DFT-PBEsol gives the (111) L12 AuPd3 surface (film thickness 4.5 Å) a surface energy of 1.55 J/m².
r2SCAN+SOC gives the (100) Al3N2As surface (Imm2) (film thickness 9.9 Å) an electron affinity of 3.64 eV.